DFT results

Compound  Symmetry  System  Functional  Remark  Result
Y2SiTe  #166  temperature: 300, mass of: Si, mass: 69.7  Boltzmann equation in r2SCAN, with Si's mass set to 69.7  without scattering by electrons; metallic, and in good metals electrons carry most of the heat; the lattice part leaves out scattering by electrons, so may be too high  orientation-averaged phonon thermal conductivity at 300 K from the Boltzmann transport equation using r²SCAN and a modified mass for one element 12.98 W/(m·K); r2SCAN Boltzmann-transport lattice thermal conductivity κ_l along the best-conducting direction at 300 K after mass substitution on one element 13.19 W/(m·K); r2SCAN BTE phonon thermal conductivity κ_ph in the direction of poorest heat conduction at 300 K, with one element assigned a different mass 12.87 W/(m·K); ratio of maximum to minimum directional lattice thermal conductivity at 300 K from the Boltzmann transport equation with r2SCAN and an altered atomic mass for one element 1.02; isotopically pure average lattice thermal conductivity at 300 K (r2SCAN, BTE, one element's mass changed) 13.60 W/(m·K); r2SCAN phonon thermal conductivity in the a direction at 300 K from Boltzmann transport theory with one element's mass artificially altered 12.87 W/(m·K)
Ag3Ga3SiSe8  #81  temperature: 300, mass of: Ag, mass: 63.5  Boltzmann equation in r2SCAN, with Ag's mass set to 63.5  -  orientation-averaged phonon thermal conductivity at 300 K from the Boltzmann transport equation using r²SCAN and a modified mass for one element 1.09 W/(m·K); r2SCAN Boltzmann-transport lattice thermal conductivity κ_l along the best-conducting direction at 300 K after mass substitution on one element 1.13 W/(m·K); r2SCAN BTE phonon thermal conductivity κ_ph in the direction of poorest heat conduction at 300 K, with one element assigned a different mass 1.00 W/(m·K); ratio of maximum to minimum directional lattice thermal conductivity at 300 K from the Boltzmann transport equation with r2SCAN and an altered atomic mass for one element 1.12; isotopically pure average lattice thermal conductivity at 300 K (r2SCAN, BTE, one element's mass changed) 1.09 W/(m·K); mean fractional linewidth ⟨Γ/ω⟩ at T = 300 K from the phonon BTE (r2SCAN, one element assigned a different mass) 3.94 %